Calculated properties

Crystal & Case & Theory & Remark & k_t^2 [%] \\
\hline
wurtzite Al0.67Sc0.33N with Ti on 4.17% of the cation sites and C on 4.17% of the anion sites & stress-free, one quasi-random Al30Sc16Ti2C2N46 cell & r2SCAN+rVV10 & this method missed its lab check & 22.7 \\
wurtzite AlN co-doped with Ca (8.33% of cation sites) and Hf (8.33% of cation sites) & (0001) film, in-plane biaxial strain +3%, a single quasi-random Al40Ca4Hf4N48 configuration & LDA & the same calculation in r2SCAN+rVV10 missed its lab check & 26.3 \\
wurtzite AlN co-doped with Mg (16.7% of cation sites) and Si (16.7% of cation sites) & (0001) film, in-plane biaxial strain +2%, a single quasi-random Al32Mg8Si8N48 configuration & PBEsol & the same calculation in r2SCAN+rVV10 missed its lab check & 13.2 \\
wurtzite AlN co-doped with Zn (12.5% of cation sites) and W (4.17% of cation sites) & zero stress, one Al40Zn6W2N48 special quasirandom structure (SQS) & HSE06 & the same calculation in r2SCAN+rVV10 missed its lab check & 7.1 \\
Be-doped wurtzite Al0.75Sc0.25N with 6.25% cation substitution and compensating N vacancies on 2.08% of N sites & zero stress, one Al33Sc12Be3N47 special quasirandom structure (SQS) & PBEsol & the same calculation in r2SCAN+rVV10 missed its lab check & 16.4 \\
Al0.75Sc0.25N (wurtzite), Zr content 6.25% of cation sites, compensating cation vacancies 2.08% of cation sites & (0001) film, in-plane biaxial strain -1%, a single quasi-random Al32Sc12Zr3N48 configuration & LDA & the same calculation in r2SCAN+rVV10 missed its lab check & 20.6 \\
ZnO in the wurtzite structure with 4.17% of its O atoms removed without charge compensation & fully relaxed Zn48O46 supercell & r2SCAN+rVV10 & not checked against measurements & 8.2 \\
wurtzite AlN co-doped with Ca (16.7% of cation sites) and Zr (16.7% of cation sites) & (0001) film, in-plane biaxial strain +1%, a single quasi-random Al32Ca8Zr8N48 configuration & r2SCAN & the same calculation in r2SCAN+rVV10 missed its lab check & 12.2 \\
scandium-doped wurtzite AlN (8.33% of cation sites) & zero stress, one Al44Sc4N48 special quasirandom structure (SQS) & PBEsol & the same calculation in r2SCAN+rVV10 missed its lab check & 10.4 \\
wurtzite GaN co-doped with Sr (16.7% of cation sites) and Ge (16.7% of cation sites) & zero stress, one Ga32Sr8Ge8N48 special quasirandom structure (SQS) & r2SCAN+rVV10 & not checked against measurements; linear only in small fields; linear only in small strains; functionals disagree widely & 2.0 \\
wurtzite AlN with Ca on 16.7% of the cation sites and Hf on 16.7% of the cation sites & stress-free, one quasi-random Al32Ca8Hf8N48 cell & LDA & the same calculation in r2SCAN+rVV10 missed its lab check & 14.1 \\
scandium-doped wurtzite AlN (8.33% of cation sites) & (0001) film, in-plane biaxial strain +1%, a single quasi-random Al44Sc4N48 configuration & PBEsol & the same calculation in r2SCAN+rVV10 missed its lab check & 13.9 \\